First-principles data

Task: estimate the PBEsol result for rhodium-site platinum (PtRh) in C15 LaRh2 (1 in 16) (remark: doubtful).
Answer: electronic DOS in a window of about ±0.4 eV centered on the Fermi energy 0.610 states/eV per atom

Task: estimate the HSE06+D3(BJ) result for Ta2Mo3S5Se5 (Cm).
Answer: electronic DOS in a window of about ±0.4 eV centered on the Fermi energy 0.266 states/eV per atom

Q: What does optB88-vdW give for MgZrRhNi (F-43m)?
A: The electronic DOS in a window of about ±0.4 eV centered on the Fermi energy is 0.676 states/eV per atom.

Task: estimate the PBEsol result for Hf2Ti3C4 (C2/m).
Answer: electronic DOS in a window of about ±0.4 eV centered on the Fermi energy 0.270 states/eV per atom

Task: estimate the PBEsol result for MoNb2AlC3 (#8).
Answer: electronic DOS in a window of about ±0.4 eV centered on the Fermi energy 0.363 states/eV per atom

Task: estimate the rev-vdW-DF2 result for the neutral hafnium vacancy (VHf) in HfFePd6 (#194) (32-atom cell).
Answer: electronic DOS in a window of about ±0.4 eV centered on the Fermi energy 0.857 states/eV per atom, spin polarization P close to the Fermi level -18.99 %, M_tot per cell 15.92 Bohr magnetons and max. atomic spin moment ms 3.267 Bohr magnetons

Q: What does r2SCAN+D3(BJ) give for a neutral indium-on-zinc antisite (InZn) in La2ZnIn (#123) (32-atom cell)?
A: The electronic DOS in a window of about ±0.4 eV centered on the Fermi energy is 0.792 states/eV per atom.

Task: estimate the PBEsol result for Hf2Zr2C2SO (#10).
Answer: electronic DOS in a window of about ±0.4 eV centered on the Fermi energy 0.283 states/eV per atom and ΔH_mix relative to Zr4C2SO (R-3m) and Hf4C2SO (R-3m) 1.126 meV atom⁻¹

Q: What does MGGAC give for Mg4PdAg2Si (#12)?
A: The electronic DOS in a window of about ±0.4 eV centered on the Fermi energy is 0.273 states/eV per atom.

Q: What does r2SCAN give for a neutral Sn-on-Ga antisite (4-fold site) in Sr2Rh4Ga3Sn (P-4m2) (30-atom cell)?
A: The electronic DOS in a window of about ±0.4 eV centered on the Fermi energy is 0.447 states/eV per atom.

Task: estimate the PBEsol result for CoCuInBi (Pmn21).
Answer: electronic DOS in a window of about ±0.4 eV centered on the Fermi energy 0.668 states/eV per atom, Voigt–Reuss–Hill shear modulus 40.82 GPa, aggregate Young's modulus Y (VRH) 108.3 GPa, νH 0.327, polycrystalline longitudinal sound velocity 3.861 km/s and vt (polycrystal) 1.957 km/s

Q: What does r2SCAN+SOC give for ruthenium-site yttrium (YRu) in RuSn2 (#140) (1 in 8)?
A: The electronic DOS in a window of about ±0.4 eV centered on the Fermi energy is 0.532 states/eV per atom.

Task: estimate the rev-vdW-DF2 result for platinum-site zinc (ZnPt) (site 1 of 4) in CoPt4Ni3Si8 (#6) (1 in 8).
Answer: electronic DOS in a window of about ±0.4 eV centered on the Fermi energy 0.289 states/eV per atom

Task: estimate the HSE06+D3(BJ) result for selenium-site bromine (BrSe) in TaMoS3Se (#160) (1 in 4).
Answer: electronic DOS in a window of about ±0.4 eV centered on the Fermi energy 0.303 states/eV per atom

Task: estimate the PBEsol result for Hf2Al (P63/mmc).
Answer: electronic DOS in a window of about ±0.4 eV centered on the Fermi energy 0.862 states/eV per atom, Voigt–Reuss–Hill shear modulus 63.76 GPa, aggregate Young's modulus Y (VRH) 162.3 GPa, c11 208.6 GPa, c12 105.7 GPa and c13 54.54 GPa

Q: What does PBEsol give for V4AlSe8 (F-43m)?
A: The electronic DOS in a window of about ±0.4 eV centered on the Fermi energy is 0.445 states/eV per atom, the spin polarization P close to the Fermi level is -1.75 % and the max. atomic spin moment ms is 1.194 Bohr magnetons.

Task: estimate the HSE06 result for titanium-site rhenium (ReTi) in L12 TiRh3 (12.5% Re).
Answer: electronic DOS in a window of about ±0.4 eV centered on the Fermi energy 0.460 states/eV per atom

Task: estimate the r2SCAN result for ErAl3C3 (#194).
Answer: electronic DOS in a window of about ±0.4 eV centered on the Fermi energy 0.023 states/eV per atom, spin polarization P close to the Fermi level 11.77 % and max. atomic spin moment ms 2.961 Bohr magnetons

Task: estimate the optB86b-vdW result for Sn substituting for As in In3AlN3As (P3m1) (1 in 4).
Answer: electronic DOS in a window of about ±0.4 eV centered on the Fermi energy 0.116 states/eV per atom

Q: What does v2-sregTM give for ZrPd14Bi (P4/mmm)?
A: The electronic DOS in a window of about ±0.4 eV centered on the Fermi energy is 1.001 states/eV per atom.

Task: estimate the r2SCAN+D3(BJ)-ATM result for a neutral scandium-on-yttrium antisite (ScY) (site 2 of 4) in Y4ScSe7 (#8) (36-atom cell).
Answer: electronic DOS in a window of about ±0.4 eV centered on the Fermi energy 0.231 states/eV per atom

Task: estimate the r2SCAN+D3(BJ) result for yttrium-site bismuth (BiY) in YTaN2 (#62) (1 in 8).
Answer: electronic DOS in a window of about ±0.4 eV centered on the Fermi energy 0.200 states/eV per atom

Q: What does HSE06 give for nickel-site copper (CuNi) (next to 6 Au and 6 Ni) in Ni7Au2 (#162) (1 in 21)?
A: The electronic DOS in a window of about ±0.4 eV centered on the Fermi energy is 0.299 states/eV per atom, the spin polarization P close to the Fermi level is -41.39 %, the M_tot per cell is 17.3 Bohr magnetons and the max. atomic spin moment ms is 0.965 Bohr magnetons.

Q: What does LDA give for the neutral tantalum vacancy (Vac_{Ta}) in Ta2WVS8 (#44) (24-atom cell)?
A: The electronic DOS in a window of about ±0.4 eV centered on the Fermi energy is 0.506 states/eV per atom.